DFT results

Compound; Space group; Case; Theory; Remark; Result
LaLuO3 with the perovskite structure; -; (001) film, +2% epitaxial strain, P21/m phase, pseudocubic a ≤ b, monodomain, at constant strain and T = 0 K; r2SCAN+rVV10 with PBEsol's Born charges and ε∞; not checked against measurements; "out-of-plane dielectric constant between fields of ±1 MV/cm 25.8; induced polarization along the film normal at E = 1 MV/cm 2.19 μC/cm2; out-of-plane energy storage density at 1 MV/cm 1.10 J/cm³"
wurtzite Al0.67Sc0.33N(0001) film sandwiched between two Mo(110) electrodes under short-circuit boundary conditions; -; 8 cation planes thick, ordered alloy with zigzag chains of the rarer cation, bcc Mo strained to fit the film, abrupt single-domain model, with 1 N added for each outermost cation at its top interface, at the top electrode; TASK on r2SCAN+rVV10 geometries; "the same calculation in r2SCAN+rVV10 missed its lab check; an electrode reconstructed; includes any change in the interface's bonding"; change in electron Schottky barrier height on polarization reversal (P away from minus toward the electrode) 0.10 eV
monoclinic hafnium dioxide; No. 14; F_i, charge -1, atom: O with 3 Hf at 2.06 to 2.11 Å, 1 F at 2.25 Å and 2 O at 2.47 to 2.64 Å, 2.2 Å from the defect; HSE06 ΔSCF on r2SCAN geometries; such values missed their lab check; "O 1s BE shift referenced to the same crystallographic site in the pristine host -0.60 eV; ΔE_B(O 1s) relative to the perfect-crystal O site average -0.86 eV"
bare TiN(100) surface; -; "reaction MoO2Br2 → MoO2Br* + Br* at a full inhibitor layer of bis(dimethylamino)dimethylsilane (bound by SiMe2(NMe2)2 → SiC4H12N* + C2H6N*; 1.1 per nm²), surface cell area 1.78 nm²"; r2SCAN+rVV10; not checked against measurements; ΔE, separated reactants → adsorbed products -4.31 eV
gaseous BCl2(OSiMe3)⁺; -; doublet, cation of: dichloro(trimethylsiloxy)borane; ωB97X-D3(BJ); -; "distance from the B centre to the nearest ligand Cl atom 1.720 Å; longest B–Cl distance from the central atom to a ligand 1.751 Å; d(B–O) 1.374 Å; bond angle ∠(Cl–B–Cl) 122 degrees; angle subtended at B by Cl and O 119 degrees"
a-Al2O3 (7.2 OH/nm²); -; "MoO2Cl2 adsorbed on a full inhibitor layer of pyridine (bound by pyridine → pyridine*; 0.9 per nm²), surface cell area 1.11 nm²"; HSE06-D3(BJ)//r2SCAN+rVV10; "not checked against measurements; one patch of a glass that a learned potential made; the slab has a lower form"; molecular ΔE_ads (negative for binding) -1.91 eV
polar-face SiO2/4H-SiC interface model 4; -; "C atom (bonded to 3 C at 1.63 to 1.64 Å and 1 Cl at 1.79 Å; bonded to the added Cl; 0.9 Å into the 4H-SiC from the interface at the Si face (0001) of 4H-SiC) at a C dangling bond (backed by three C, a C on a Si site of the top layer) with added Cl (charge 0; at the interface at the Si face (0001) of 4H-SiC) in a stack"; PBEsol ΔSCF on HSE06 geometries; "atoms' shifts narrowly missed their lab check; one small model of the interface"; "E_B(C 1s, with defect) − E_B(C 1s, same atom without defect) 1.29 eV; initial-state part of the defect-induced C 1s BE shift (same atom, with vs. without the defect) 1.52 eV; contribution of final-state screening to the carbon 1s XPS shift compared with the same atom without the defect -0.23 eV"
HCl adsorbed on bare Cu(110); -; coverage 0.93 per nm², reacted: split into Cl (on Cu) and H (on Cu), 1 Cl-H bond opened; RPBE; "the same calculation in r2SCAN+rVV10 missed its lab check; other products may be lower"; adsorption energy with surface reaction, referenced to the gas-phase molecule (exothermic negative) -1.12 eV
a-InGaZnO4 at a low density of 5.53 g/cm³; -; "O atom (bonded to 1 Ga and 2 Zn; to 1 In, 1 Ga and 2 Zn without the defect; 3.33 Å from the defect) at interstitial H (charge -1; as H on metal; nearest metals In at 1.7 Å, Zn at 2.7 Å, In at 2.7 Å, Zn at 3.9 Å and Ga at 3.9 Å)"; LAK on r2SCAN geometries; "such values missed their lab check; a learned potential made the glass; usually not the lowest form at this charge; includes a lasting rearrangement of the glass"; electric quadrupole coupling constant C_Q of the O-17 nucleus 2.58 MHz
gas-phase reaction Sc(OtBu)3 → Sc(OtBu)2 + OtBu; -; -; CCSD(T)//PBE0-D3(BJ); not checked against measurements; enthalpy of bond dissociation at 298 K 497.4 kJ mol⁻¹
wurtzite AlN; P63mc; vacancy of Al, charge 0, spin 3/2, about C3v symmetry, nucleus: Al with 4 N at 1.86 to 1.89 Å, 1.86 Å from the atom with the most spin, mean of 6 alike; HSE06; -; "quadrupole coupling constant C_Q(²⁷Al) -2.69 MHz; η_Q 0.63; net unpaired spin inside the atomic Voronoi polyhedron -0.001 electrons; s-orbital spin population in the atom's PAW sphere -0.003 electrons; p-projected spin magnetization within the atom's PAW sphere -0.004 electrons; N_d↑ − N_d↓ in the atom's PAW sphere 0.004 electrons"
gas-phase dissociation Ni(allyl)⁺ → Ni + allyl⁺; -; -; ωB97M-V//ωB97X-D3(BJ); "not checked against measurements; unsure, as CCSD(T) disagrees"; dissociation energy at 0 K 3.29 eV
gas-phase dissociative ionization e⁻ + SiF3(Me-amd) → SiF3⁺ + Me-amd + 2 e⁻; -; Me-amd: N,N'-dimethylacetamidinato; PBE0-D3(BJ)//ωB97X-D3(BJ); not checked against measurements; thermochemical threshold E_th(0 K) 13.81 eV
Nb–N bond breaking by OH⁻(aq) in the NbO(OH)2-NHNbO(OH)2 cluster model of an oxidized Nb nitride surface; -; explicit solvation by 3 extra waters, 1 molar etchant, hydrolytic mechanism; r2SCAN-D4/SMD//B3LYP-D4; "this method missed its lab check; the change with temperature is unreliable; the metal has fewer neighbors than in many solids, so may react far more easily than its film; the metal may hold too few waters; ωB97M-V's barriers on metals are below measured ones; forms with a further bridge, which can be much lower, were left out"; log10 k (Eyring, per bond, k in s⁻¹, 80 °C, 1 M etchant) 5.7
diamond-cubic germanium; -; C_Ge-N_Ge, at the measured lattice, charge -3, atom: N with 1 C at 1.24 Å and 1 Ge at 1.87 Å, part of the defect; HSE06 ΔSCF on r2SCAN geometries; "such values missed their lab check; one k-point can split like atoms by about 0.3 eV"; N 1s core-level binding energy shift relative to substitutional N on the Ge site in charge state -1 0.15 eV
the transition state of the gas-phase oxidative addition Cu(hfac) + Si2H6 → Cu(SiH3)2(hfac); -; "singlet path, step 2 of 2; hfac: hexafluoroacetylacetonate"; ωB97X-D3(BJ); -; "imaginary frequency magnitude 77 cm⁻¹; Hirshfeld fragment charge (first reactant) -0.07 e"
the gas-phase dissociation AlEt2Cl⁻ → AlEt2⁻ + Cl; -; -; ωB97M-V//ωB97X-D3(BJ); not checked against measurements; dissociation energy at 0 K 4.62 eV
the gas-phase dissociative ionization e⁻ + Ir(Me-amd) → Ir + Me-amd⁺ (rearranged) + 2 e⁻; -; Me-amd: N,N'-dimethylacetamidinato; r2SCAN-D4//ωB97X-D3(BJ); "not checked against measurements; includes a large, rough spin-orbit shift"; thermochemical threshold E_th(0 K) 11.28 eV
adsorbed NH3 on W(110); -; -; RPBE//rev-vdW-DF2; the same calculation in rev-vdW-DF2 missed its lab check; energy of adsorption (negative = exothermic) -0.76 eV
tetragonal (P42/nmc) Hf0.5Zr0.5O2 with Y on 6.25% of the cation sites and compensating vacancies on 1.56% of the O sites; -; clamped to the polar phase's (001) plane at +3% biaxial strain, in its own lowest orientation, one quasi-random Hf15Zr15Y2O63 cell; r2SCAN; "not checked against measurements; the tetragonal cell is distorted, and is tetragonal only on average"; tr(ε_∞)/3 4.59
reaction Ti(C2H5)CpCl2* → TiCpCl2* + C2H5* on Al-terminated Al3Ti(110); -; -; harmonic transition-state theory on r2SCAN+rVV10//rev-vdW-DF2; "the same calculation in rev-vdW-DF2 missed its lab check on barriers; may include the slab's own magnetism; the barrier may be far too high, as the path may not begin at the reactant's lowest pose"; log10 k_b (s⁻¹ per site, unit coverages) at 300 °C -1.7
solid Sn(C8H15N2)2 (C8H15N2 has SMILES CC(C)(C)N=C1CCC[N-]1); -; molecular crystal, sp. gr. P21/c, Z(primitive) = 4; r2SCAN+rVV10//rev-vdW-DF2; the same calculation in rev-vdW-DF2 missed its lab check on differences between like compounds; "E_sub (no ZPE or thermal corrections) 132.1 kJ mol⁻¹; enthalpy of sublimation at 298 K, estimated as the static sublimation energy minus 2RT 127.2 kJ mol⁻¹"
bare Ru(0001); -; "reaction Hf(NMe2)4 → Hf(NMe2)3* + NMe2* (Hf(NMe2)4 = tetrakis(dimethylamido)hafnium) at a full inhibitor layer of acetylacetone (enol) (bound by Hacac → C5H7O2* + ½ H2; 2.5 per nm²), less one molecule per cell,, 1.57 nm² cell"; r2SCAN+rVV10; "not checked against measurements; other bonds change too; the inhibitors move aside, over an unknown barrier"; ΔE, separated reactants → adsorbed products 0.20 eV
O interstitial in 5:1:6 (In:Ga:Zn) amorphous In-Ga-Zn oxide; -; where, in charge state 0, a peroxide bond joins an O lying 2.04 Å from Zn and 2.22 Å from In to an O lying 2.36, 2.44 and 2.47 Å from three In atoms; HSE06 (relaxed in HSE06); "a learned potential made the glass; not checked against measurements, and a related check on crystals missed; one site in one model; includes a lasting rearrangement of the glass"; effective correlation energy U_eff -0.95 eV
ZB indium(III) phosphide; -; B_i, Δμ_i = 0 for all elements, relative to the elemental phases; HSE06; "a lower state may be missing; not checked against measurements"; "defect formation energy E^f for a mid-gap Fermi level 3.44 eV; q minimizing the formation energy E_f(q) at E_F = E_g/2 above the VBM 1 e; formation energy in the +3 charge state with the Fermi level at the valence band maximum 1.99 eV; formation energy in the +1 charge state with the Fermi level at the valence band maximum 2.73 eV; formation energy in the 0 charge state with the Fermi level at the valence band maximum 4.11 eV"
H-terminated Si(100)-(2×1), one H per surface dimer atom; -; "reaction RuCp2 → Ru(C5H5)* + C5H5* (with further changes of bonds, opening one of the surface's Si-Si bonds; RuCp2 = bis(cyclopentadienyl)ruthenium), surface cell area 1.18 nm²"; r2SCAN+rVV10; "not checked against measurements; other bonds change too"; ΔE, separated reactants → adsorbed products 1.61 eV
amorphous Si3N4 with 4.3 NH2 and 4.3 NH per nm²; -; "reaction C5H7O2* + H2 → Hacac + H* at a full inhibitor layer of acetylacetone (enol) (bound by Hacac + NH2* → C5H7O2* + NH3; 3.4 per nm²), 1.16 nm² cell, gas at 10 Pa"; transition-state theory on HSE06-D3(BJ)//r2SCAN+rVV10; "r2SCAN+rVV10 missed its lab check on layers' densities and losses; a higher saddle may lie on the way; its edge-sharing tetrahedra may be unusually reactive; one patch of a glass that a learned potential made; the slab has a lower form"; "Arrhenius activation energy E_a with the adsorbed state as initial state, T = 250 °C 2.03 eV; common logarithm of the forward reaction rate coefficient (per second, from the adsorbed state) at 250 °C -9.1; log10 k_r (reverse reaction, k_r in s⁻¹) at 250 °C -5.9; log10 of the reactive sticking coefficient at 250 °C -22.0"
pair of neutral He and Hg atoms in vacuum; -; lowest-energy state found, with respect to the isolated atoms; scalar-relativistic MP2; not checked against measurements; "pair potential V(r) at r = 0.35 Å 734.8 eV; pair potential V(r) at r = 0.4 Å 519.8 eV; pair potential V(r) at r = 0.45 Å 375.0 eV; pair potential V(r) at r = 0.5 Å 275.6 eV; pair potential V(r) at r = 0.6 Å 157.0 eV; pair potential V(r) at r = 0.7 Å 94.85 eV"
Ga adatom on free-standing 1H-WS2 monolayer with a WS_3 vacancy cut from the upper face, one W removed with three of its S neighbours; -; in the ground-state configuration; r2SCAN+rVV10; -; "z (mid-plane of the sheet = 0) 0.14 Å; Bader effective charge of Ga, positive for electron loss 0.67 e; Hirshfeld spin population of Ga, N↑ − N↓ 0.04 μB; total magnetic moment 1 μB; minimum Ga–S separation 2.32 Å; minimum Ga–W separation 2.65 Å"
pair of neutral K and Pb atoms in vacuum; -; lowest-energy state found, with respect to the isolated atoms; scalar-relativistic MP2; "not checked against measurements; lacks spin-orbit coupling, which matters here"; pair potential V(r) at r = 2.8 Å -0.943 eV
Si32P4O74 model of phosphosilicate glass with one phosphorus atom per eight silicon atoms; -; one H2O molecule, closest guest–host pair H···O at 2.05 Å, in one cell's bottleneck, bounded by a ring of 6 Si, 1 P and 7 O and centred 2.32 Å from the nearest atom of the glass without the guest; r2SCAN+rVV10; "the glass is a bond-switching model; one of the path's saddles is unconfirmed, so the barrier may be too low"; "hop length 4.2 Å; largest shift in position of a glass atom from before to after the hop 0.6 Å; hopping barrier for that one jump from its shallower minimum, using coarser settings 0.12 eV; ΔE‡ for that one hop from the deeper to the shallower site (coarser settings) 0.58 eV"
adsorbate-free cubic-phase TaN(100) with structural distortion; -; C atom (bonded to 3 H and C) of intact adsorbed acetic acid, θ = 0.65 nm⁻²; r2SCAN on r2SCAN+rVV10 geometries; "the thin slab distorts; the surface is metastable, as it has a lower form; at best metastable, as a reacted form is lower"; "atoms-in-molecules (AIM) charge on C in the ground state -0.02 e; C Bader charge (core-hole state, incl. hole charge) -1.12 e; number of electrons gained by the adsorbate on core-hole formation from Bader analysis, which overestimates the charge transfer 0.55"